Formula & Space group & System & Functional & Remark & Result \\
\hline
alpha-beryllium oxide & - & defect pair of interstitial H and a Be vacancy & DFT-HSE06 & - & association energy (positive if bound) for $\mathrm{V_{Be}}^{×}$ + $\mathrm{H_{i}}^{•}$ -> ($\mathrm{V_{Be}}$–$\mathrm{H_{i}}$)$^{•}$ 2.10 eV; association energy (positive if bound) for $\mathrm{V_{Be}}$′ + $\mathrm{H_{i}}^{•}$ -> ($\mathrm{V_{Be}}$–$\mathrm{H_{i}}$)$^{×}$ 2.99 eV; association energy (positive if bound) for $\mathrm{V_{Be}}$′′ + $\mathrm{H_{i}}^{•}$ -> ($\mathrm{V_{Be}}$–$\mathrm{H_{i}}$)′ 3.81 eV; association energy (positive if bound) for $\mathrm{V_{Be}}$′′ + $\mathrm{H_{i}}$′ -> ($\mathrm{V_{Be}}$–$\mathrm{H_{i}}$)′′′ -0.92 eV \\
C & Fd-3m & Ge on C's site next to S on C's site & DFT-r2SCAN & - & association energy (positive if bound) for $\mathrm{Ge_{C}}^{×}$ + $\mathrm{S_{C}}^{••}$ -> ($\mathrm{Ge_{C}}$–$\mathrm{S_{C}}$)$^{••}$ -0.77 eV; association energy (positive if bound) for $\mathrm{Ge_{C}}^{×}$ + $\mathrm{S_{C}}^{•}$ -> ($\mathrm{Ge_{C}}$–$\mathrm{S_{C}}$)$^{•}$ -0.63 eV; association energy (positive if bound) for $\mathrm{Ge_{C}}^{×}$ + $\mathrm{S_{C}}^{×}$ -> ($\mathrm{Ge_{C}}$–$\mathrm{S_{C}}$)$^{×}$ -0.26 eV; association energy (positive if bound) for $\mathrm{Ge_{C}}^{×}$ + $\mathrm{S_{C}}$′ -> ($\mathrm{Ge_{C}}$–$\mathrm{S_{C}}$)′ -0.14 eV \\
baddeleyite-type hafnium oxide & - & defect pair of an Y dopant on a Hf site and a La dopant on a Hf site & DFT-HSE06 & the host may rearrange around La_Hf–Y_Hf(+1); a lower state of La_Hf–Y_Hf(+1) may be missing; the host may rearrange around La_Hf(+1) & association energy (positive if bound) for $\mathrm{La_{Hf}}^{•}$ + $\mathrm{Y_{Hf}}^{×}$ -> ($\mathrm{La_{Hf}}$–$\mathrm{Y_{Hf}}$)$^{•}$ 1.20 eV \\
alpha-quartz silica & - & defect pair of interstitial F and an Al dopant on a Si site & PBE0 & Al_Si–F_i(0) can rearrange into a lower defect; Al_Si–F_i can rearrange into a lower defect; F_i can rearrange into a lower defect & association energy (positive if bound) for $\mathrm{Al_{Si}}^{×}$ + $\mathrm{F_{i}}^{×}$ -> ($\mathrm{Al_{Si}}$–$\mathrm{F_{i}}$)$^{×}$ 1.54 eV \\
silicon (Si) & - & defect pair of a Se substitutional and a Se substitutional & DFT-HSE06 & - & association energy (positive if bound) for $\mathrm{Se_{Si}}^{•}$ + $\mathrm{Se_{Si}}^{•}$ -> ($\mathrm{Se_{Si}}$–$\mathrm{Se_{Si}}$)$^{••}$ 1.67 eV; association energy (positive if bound) for $\mathrm{Se_{Si}}^{×}$ + $\mathrm{Se_{Si}}^{•}$ -> ($\mathrm{Se_{Si}}$–$\mathrm{Se_{Si}}$)$^{•}$ 1.81 eV; association energy (positive if bound) for $\mathrm{Se_{Si}}^{×}$ + $\mathrm{Se_{Si}}^{×}$ -> ($\mathrm{Se_{Si}}$–$\mathrm{Se_{Si}}$)$^{×}$ 1.71 eV \\
zinc blende Si$_{0.5}$Ge$_{0.5}$ & - & silicon divacancy, ordered mixed crystal & DFT-HSE06 & v_Si–v_Si(+1) can rearrange into a lower defect; v_Si–v_Si can rearrange into a lower defect & association energy (positive if bound) for $\mathrm{V_{Si}}^{×}$ + $\mathrm{V_{Si}}^{•}$ -> ($\mathrm{V_{Si}}$–$\mathrm{V_{Si}}$)$^{•}$ 0.88 eV \\
ordered Hf$_{0.5}$Zr$_{0.5}$O$_2$ & Pc & defect pair of a W dopant on a Hf site and a Mg dopant on a Hf site, ordered mixed crystal & PBE0 & some electrons of Mg_Hf–W_Hf(-6) may be the host's own; Mg_Hf–W_Hf(-6) may not be converged; some electrons of W_Hf(-4) may be the host's own & association energy (positive if bound) for $\mathrm{Mg_{Hf}}$′′ + $\mathrm{W_{Hf}}$′′′′ -> ($\mathrm{Mg_{Hf}}$–$\mathrm{W_{Hf}}$)′′′′′′ -0.89 eV \\
beta-gallium oxide & - & defect pair of a Si dopant on a Ga site and a S dopant on an O site & PBE0 & S_O–Si_Ga(+5) has rearranged away from the named sites; S_O–Si_Ga(+5) may not be converged; the host may rearrange around S_O–Si_Ga(+5); S_O(+4) may not be converged; the host may rearrange around S_O(+4) & association energy (positive if bound) for $\mathrm{S_{O}}^{••••}$ + $\mathrm{Si_{Ga}}^{•}$ -> ($\mathrm{S_{O}}$–$\mathrm{Si_{Ga}}$)$^{•••••}$ -1.62 eV \\
bixbyite indium oxide & - & defect pair of an In vacancy and a Mg dopant on an In site & PBE0 & Mg_In–v_In(-4) may not be converged & association energy (positive if bound) for $\mathrm{Mg_{In}}$′ + $\mathrm{V_{In}}$′′′ -> ($\mathrm{Mg_{In}}$–$\mathrm{V_{In}}$)′′′′ -1.04 eV \\
disilicon dinitride oxide (Si$_2$N$_2$O) & Cmc2$_1$ & defect pair of a N vacancy and a B dopant on a Si site & DFT-HSE06 & B_Si–v_N can rearrange into a lower defect; v_N(0) can rearrange into a lower defect; v_N can rearrange into a lower defect & association energy (positive if bound) for E$_F$ at midgap 2.80 eV; association energy (positive if bound) for neutral pair from neutral constituents 5.02 eV \\
molybdenite (molybdenum disulfide) & P6$_3$/mmc & defect pair of a S vacancy and an O dopant on a S site & DFT-HSE06 & - & association energy (positive if bound) for E$_F$ at the VBM 0.10 eV; association energy (positive if bound) for E$_F$ at midgap 0.10 eV; association energy (positive if bound) for E$_F$ at the CBM 0.07 eV; association energy (positive if bound) for neutral pair from neutral constituents 0.10 eV \\
CuAu-I ordered In$_{0.5}$Ga$_{0.5}$As & P$\bar{4}$m2 & defect pair of an In vacancy and a S dopant on an As site, ordered mixed crystal & DFT-r2SCAN & v_In can rearrange into a lower defect & association energy (positive if bound) for $\mathrm{S_{As}}^{•}$ + $\mathrm{V_{In}}$′ -> ($\mathrm{S_{As}}$–$\mathrm{V_{In}}$)$^{×}$ 0.66 eV; association energy (positive if bound) for $\mathrm{S_{As}}^{•}$ + $\mathrm{V_{In}}$′′ -> ($\mathrm{S_{As}}$–$\mathrm{V_{In}}$)′ 0.98 eV \\
cubic Y2O3 & Ia-3 & Ge on Y's site next to Ge on Y's site & DFT-r2SCAN & - & association energy (positive if bound) for $\mathrm{Ge_{Y}}^{•}$ + $\mathrm{Ge_{Y}}^{•}$ -> ($\mathrm{Ge_{Y}}$–$\mathrm{Ge_{Y}}$)$^{••}$ 0.42 eV; association energy (positive if bound) for $\mathrm{Ge_{Y}}$′ + $\mathrm{Ge_{Y}}^{•}$ -> ($\mathrm{Ge_{Y}}$–$\mathrm{Ge_{Y}}$)$^{×}$ 1.08 eV; association energy (positive if bound) for $\mathrm{Ge_{Y}}$′ + $\mathrm{Ge_{Y}}$′ -> ($\mathrm{Ge_{Y}}$–$\mathrm{Ge_{Y}}$)′′ 0.18 eV \\
4H-silicon carbide & - & defect pair of interstitial O and a C-on-Si antisite defect & DFT-r2SCAN & C_Si–O_i(+1) can rearrange into a lower defect; C_Si–O_i can rearrange into a lower defect & association energy (positive if bound) for $\mathrm{C_{Si}}^{×}$ + $\mathrm{O_{i}}^{•}$ -> ($\mathrm{C_{Si}}$–$\mathrm{O_{i}}$)$^{•}$ 1.66 eV \\
gallium nitride (GaN) & - & defect pair of interstitial F and a Fe dopant on a Ga site & DFT-HSE06 & Fe_Ga–F_i can rearrange into a lower defect; F_i can rearrange into a lower defect & association energy (positive if bound) for E$_F$ at midgap 0.21 eV; association energy (positive if bound) for E$_F$ at the CBM -0.24 eV; association energy (positive if bound) for neutral pair from neutral constituents 0.47 eV \\
anatase titanium dioxide & I4$_1$/amd & oxygen divacancy & DFT-HSE06 & - & association energy (positive if bound) for Fermi level at the host's own trapped hole's level -0.19 eV; association energy (positive if bound) for E$_F$ at midgap -0.19 eV; association energy (positive if bound) for E$_F$ at the CBM -0.19 eV; association energy (positive if bound) for neutral pair from neutral constituents -0.19 eV \\
magnesium oxide (MgO) & - & defect pair of a Sc dopant on a Mg site and a Na dopant on a Mg site & DFT-HSE06 & - & association energy (positive if bound) for E$_F$ at the VBM 0.23 eV; association energy (positive if bound) for E$_F$ at midgap 0.51 eV; association energy (positive if bound) for E$_F$ at the CBM 0.24 eV; association energy (positive if bound) for neutral pair from neutral constituents 6.50 eV \\
IGZO (InGaZnO$_4$) & P2/m & defect pair of an In vacancy and a Hf dopant on an In site, ordered mixed crystal & DFT-HSE06 & Hf_In–v_In can rearrange into a lower defect; the host may rearrange around v_In(0) & association energy (positive if bound) for neutral pair from neutral constituents 2.16 eV \\
h-BN & P63/mmc & B on N's site next to Mg on B's site & DFT-HSE06 & B_N(+1) may not be converged & association energy (positive if bound) for $\mathrm{B_{N}}^{•}$ + $\mathrm{Mg_{B}}^{•}$ -> ($\mathrm{B_{N}}$–$\mathrm{Mg_{B}}$)$^{••}$ 6.50 eV \\
hafnon (hafnium silicate) & - & defect pair of interstitial H and a P dopant on a Si site & DFT-HSE06 & the host may rearrange around P_Si–H_i(-6); some electrons of P_Si–H_i(-6) may be the host's own; P_Si–H_i(-6) may not be converged; some electrons of P_Si(-5) may be the host's own; P_Si(-5) may not be converged & association energy (positive if bound) for $\mathrm{P_{Si}}$′′′′′ + $\mathrm{H_{i}}$′ -> ($\mathrm{P_{Si}}$–$\mathrm{H_{i}}$)′′′′′′ -0.17 eV \\
α-alumina & R$\bar{3}$c & defect pair of an O vacancy and a Cl dopant on an O site & DFT-HSE06 & - & association energy (positive if bound) for E$_F$ at the VBM -0.35 eV; association energy (positive if bound) for E$_F$ at midgap 0.29 eV; association energy (positive if bound) for neutral pair from neutral constituents 1.76 eV \\
monoclinic zirconia & P2$_1$/c & defect pair of a Ca dopant on a Zr site and a Ca dopant on a Zr site & PBE0 & the host may rearrange around Ca_Zr–Ca_Zr(-1); the host may rearrange around Ca_Zr(0) & association energy (positive if bound) for $\mathrm{Ca_{Zr}}$′ + $\mathrm{Ca_{Zr}}^{×}$ -> ($\mathrm{Ca_{Zr}}$–$\mathrm{Ca_{Zr}}$)′ 1.12 eV \\
alpha-quartz GeO2 & P3121 & Hf on Ge's site next to a vacancy of Ge & DFT-HSE06 & v_Ge can rearrange into a lower defect & association energy (positive if bound) for E$_F$ at midgap 2.01 eV; association energy (positive if bound) for neutral pair from neutral constituents 2.01 eV \\
zinc-blende AlAs & F-43m & Te on As's site next to a vacancy of As & DFT-HSE06 & the host may rearrange around Te_As–v_As(-1); Te_As–v_As can rearrange into a lower defect & association energy (positive if bound) for E$_F$ at the CBM 0.98 eV \\